Computed values

GGA-PBE gives In2ScSbSe3Te3 in Imm2 (remark: doubtful: it includes the strain energy of another functional's geometry) an In2Sb2Se3Te3–In2Sc2Se3Te3 mixing energy (Imm2 endmembers as reference) of 21.75 meV/atom.